IrGe2 (#191); MS-PBEl (remark: doubtful); average Fermi velocity 5.486 10⁵ m/s
Sr2CuO2F (#166); r²SCANh; theoretical minimum vertical band gap 3.805 eV
CdZnSn2Sb4 (#82); HSE06; theoretical minimum vertical band gap 0.280 eV
ZrIrCoAl (#216), +1.2% isotropic strain within the (001) plane; SCAN; magnetization M 0.25 Bohr magnetons per atom